First-principles data

With r2SCAN+rVV10, we obtain for a shorted capacitor of wurtzite Al0.67Sc0.33N (0001) between Al-ended RuAl(001) electrodes (8 cation planes thick, ordered alloy with zigzag chains of the rarer cation, CsCl-type RuAl strained to fit the film, abrupt single-domain model, at the interface that the polarization points toward) (remark: not checked against measurements; the electrode is strained by up to 5.5%) an area-normalized count of contacts between Al in the film and Al in the electrode of 4.8 per nm², a d_min(film Al–electrode Al) of 2.75 angstrom, an avg. film-to-electrode Al–Al contact length of 2.82 angstrom, a number of contacts per unit area between film Sc and electrode Al atoms of 12.1 per nm², a minimum Sc(film)–Al(electrode) interatomic distance d_min of 2.96 angstrom and an avg. contact length, film Sc to electrode Al of 3.18 angstrom.

With r2SCAN+rVV10, we obtain for the IrAl(110)/w-AlN(0001)/IrAl(110) heterostructure under short-circuit boundary conditions (8 cation planes thick, CsCl-type IrAl strained to fit the film, abrupt single-domain model, at the interface that the polarization points away from) (remark: not checked against measurements; the electrode is strained by up to 5.8%) an area-normalized count of contacts between Al in the film and Al in the electrode of 4.8 per nm², a d_min(film Al–electrode Al) of 2.72 angstrom, an avg. film-to-electrode Al–Al contact length of 2.78 angstrom, a number of contacts per unit area between film Al and electrode Ir atoms of 7.2 per nm², a minimum Al(film)–Ir(electrode) interatomic distance d_min of 2.78 angstrom and an avg. contact length, film Al to electrode Ir of 2.99 angstrom.

Calculations on a parallel-plate capacitor of wurtzite-type Al0.67Sc0.33N(0001) with both Al(111) plates grounded (8 cation planes thick, ordered alloy with zigzag chains of the rarer cation, fcc Al strained to fit the film, abrupt single-domain model, with 1 N removed and 1 O added for each outermost cation at its top interface, polarized away from the top interface, at the interface that the polarization points toward) with r2SCAN+rVV10 (remark: not checked against measurements) yield an area-normalized count of contacts between Al in the film and Al in the electrode of 3.6 per nm², a d_min(film Al–electrode Al) of 2.73 angstrom, an avg. film-to-electrode Al–Al contact length of 2.73 angstrom, a number of contacts per unit area between film Sc and electrode Al atoms of 10.9 per nm², a minimum Sc(film)–Al(electrode) interatomic distance d_min of 3.06 angstrom and an avg. contact length, film Sc to electrode Al of 3.11 angstrom.